Calculated properties

ωB97M-V//ωB97X-D3(BJ) predicts that gaseous Fe(C6H6) (name: (benzene)iron) (remark: a ground state's spin is unsure; spin-contaminated) has a Fe 4s character of the excess-electron orbital in the relaxed anion of 66 %, a portion of the geometry-optimised anion's extra-electron orbital falling outside the shells occupied in the free atoms of 31 % and a root-mean-square (RMS) radius of the orbital occupied by the extra electron in the geometry-optimized anion of 2.8 Å.